Computed values

α-ZrSi [#62], (110) surface plane, 8.3 Å thick layer; r2SCAN+SOC; mean density of states in a window of roughly ±0.2 eV centred on EF: 0.450 states/eV per atom
monoclinic NbPt2Pd6 [#12]; DFT-PBEsol; mean density of states in a window of roughly ±0.2 eV centred on EF: 0.855 states/eV per atom; modulus of rigidity (Hill average): 85.22 GPa; isotropic Young's modulus in the Voigt–Reuss–Hill (VRH) scheme: 227.3 GPa; νH: 0.334; polycrystalline longitudinal elastic wave velocity vl: 4.949 km/s; S-wave velocity of the polycrystalline material: 2.471 km/s
Y2SiSe [R-3m], (11-20) surface, 12.1 Å film; r2SCAN+rVV10; mean density of states in a window of roughly ±0.2 eV centred on EF: 0.300 states/eV per atom
trigonal Ru2CoNi3 [#156]; DFT-PBEsol; mean density of states in a window of roughly ±0.2 eV centred on EF: 1.533 states/eV per atom; spin polarisation of the electronic states near the Fermi level: -41.64 %; modulus of rigidity (Hill average): 107.8 GPa; isotropic Young's modulus in the Voigt–Reuss–Hill (VRH) scheme: 283.1 GPa; elastic modulus C11: 421.7 GPa; elastic modulus C12: 191.9 GPa
monoclinic Y2IrNi [#11]; DFT-PBEsol; mean density of states in a window of roughly ±0.2 eV centred on EF: 0.594 states/eV per atom; modulus of rigidity (Hill average): 35.64 GPa; isotropic Young's modulus in the Voigt–Reuss–Hill (VRH) scheme: 95.44 GPa; νH: 0.339; polycrystalline longitudinal elastic wave velocity vl: 4.073 km/s; S-wave velocity of the polycrystalline material: 2.010 km/s
orthorhombic In2Te [#63]; MS0; mean density of states in a window of roughly ±0.2 eV centred on EF: 0.390 states/eV per atom
Hf4Rh3Zn [I4/mmm]; DFT-HSE06; mean density of states in a window of roughly ±0.2 eV centred on EF: 0.405 states/eV per atom
Rh2Pt [P-3m1], (0001) surface, 6.6 Å film; HSE03+SOC; mean density of states in a window of roughly ±0.2 eV centred on EF: 1.392 states/eV per atom
tetragonal Ni7GaP2 [#139], (100) surface plane, 3.6 Å thick layer; DFT-r2SCAN; mean density of states in a window of roughly ±0.2 eV centred on EF: 0.846 states/eV per atom
Ta2Pt4Ni3, slab model of the (001) surface, ≈8-Å-thick layer with the outermost Ni substituted by Ru, indices in the ordered crystal's lattice basis; LDA (VWN); mean density of states in a window of roughly ±0.2 eV centred on EF: 1.243 states/eV per atom
trigonal TiNb2Ru3 [#164], (11-20) surface plane, 8.8 Å thick layer; rev-vdW-DF2 (remark: doubtful); mean density of states in a window of roughly ±0.2 eV centred on EF: 0.652 states/eV per atom
TaMo [C2/m]; DFT (LDA); mean density of states in a window of roughly ±0.2 eV centred on EF: 0.647 states/eV per atom
SrPdAl3, slab model of the (100) surface, film thickness ~13 Å; DFT-PBEsol (remark: doubtful); mean density of states in a window of roughly ±0.2 eV centred on EF: 0.524 states/eV per atom
triclinic Mg5Rh4Ga2 [#2], (001) surface plane, 22.4 Å thick layer; DFT (LDA); mean density of states in a window of roughly ±0.2 eV centred on EF: 0.326 states/eV per atom
TiPdP, slab model of the (001) surface, ≈11-Å-thick layer with the outermost Ti substituted by V, indices in the ordered crystal's lattice basis; DFT-HSE06; mean density of states in a window of roughly ±0.2 eV centred on EF: 0.187 states/eV per atom; spin polarisation of the electronic states near the Fermi level: 66.92 %; largest local magnetic moment (spin contribution): 2.287 μ_B
Nb5Mo [Cmmm], (010) surface, 13.7 Å film; DFT-PBEsol; mean density of states in a window of roughly ±0.2 eV centred on EF: 1.152 states/eV per atom